Crystal, Symmetry, System, Method, Remark, Result
monoclinic hafnium oxide, -, "Sr–H defect pair (Sr(Hf)–H(i)), total magnetization (μB): 0 for q = +1, 1 for q = 0", HISS, "one charge is never the lowest (negative U); from an extrapolated curve; such barriers missed their lab check, and real ones can be far lower", "classical barrier to electron trapping by the defect in charge state +1, from configuration-coordinate curves 0.01 eV; ΔEb for e⁻ capture (Marcus), initial charge state +1 0.08 eV"
diamond cubic Si, Fd-3m, "C on Si's site next to a vacancy of Si, net spin 1 μB at charge +1 and 0 μB at charge 0", r²SCAN, "the spin is unsure; may be a broken-symmetry spin state; the carrier changes its orbital on the way; from an extrapolated curve; such barriers missed their lab check, and real ones can be far lower", "classical barrier to electron trapping by the defect in charge state +1, from configuration-coordinate curves 0.85 eV"
β-silicon nitride, #176, "O dopant on a N site (O(N)), N site with 3 Si ligands, mean bond length 1.73 Å, net spin moment 0 μB when the charge is +1 and 1 μB when it is 0", HSE06, "one charge is never the lowest (negative U); one vibration describes it poorly; from an extrapolated curve; such barriers missed their lab check, and real ones can be far lower", "classical barrier to electron trapping by the defect in charge state +1, from configuration-coordinate curves 0.36 eV; ΔEb for e⁻ capture (Marcus), initial charge state +1 0.11 eV; non-radiative hole-capture barrier by Marcus theory, starting from charge state 0 0.20 eV"
alpha-gallium nitride, -, "Cd–Si defect pair (Cd(Ga)–Si(Ga)), total magnetization (μB): 1 for q = +1, 0 for q = 0", HISS, "such barriers missed their lab check, and real ones can be far lower", "classical hole capture barrier at charge 0 from the configuration coordinate diagram 0.01 eV; non-radiative hole-capture barrier by Marcus theory, starting from charge state 0 0.02 eV"
4H-silicon carbide, -, "interstitial Ir (Ir(i)), total magnetic moment 1 μB for q = +2 and 0 μB for q = +1, metastable configuration at q = +1", r²SCAN, "one charge is never the lowest (negative U); a lower electronic state was found; such barriers missed their lab check, and real ones can be far lower", "classical hole capture barrier at charge +1 from the configuration coordinate diagram 0.20 eV; non-radiative hole-capture barrier by Marcus theory, starting from charge state +1 0.13 eV"